compound; system; method; remark; isotropic hyperfine constant a(²⁹Si) [MHz]; A_dip(²⁹Si) (A∥ = A_iso + 2A_dip) [MHz]
c-elemental silicon; complex of substitutional selenium and an interstitial fluorine atom, charge 0, spin 1/2, about Cs symmetry, nucleus: Si with 4 Si at 2.36 Å, 4.46 Å from the atom with the most spin, mean of 6 alike; r2SCAN on HSE06 geometries; "probably depends on the cell's size; sensitive to the k-mesh; the isotropic part lacks core polarization"; -18.5; -0.16
4H-carborundum; complex of a substitutional scandium impurity at the silicon site and an interstitial oxygen atom, 4H polytype, charge 0, spin 1/2, on the quasi-cubic site of Si, about Cs symmetry, nucleus: Si with 1 O at 1.66 Å and 3 C at 1.84 to 1.86 Å, 2.66 Å from the atom with the most spin; PBEsol on HSE06 geometries; the isotropic part lacks core polarization; -31.9; -4.36